With r²SCAN on HSE06 geometries, we obtain for Ni at the Sn position (NiSn) in rutile tin(IV) oxide (charge -1, spin 3/2, about D2h symmetry, nucleus: Sn with 6 O at 2.04 to 2.09 Å, 3.15 Å from the atom with the most spin, mean of 2 alike) (remark: the ground state is unsure; the isotropic part lacks core polarization) a ¹¹⁹Sn isotropic hyperfine parameter of 65.9 MHz and an anisotropic ¹¹⁹Sn hyperfine coupling constant b (A∥ = a + 2b) of -1.06 MHz.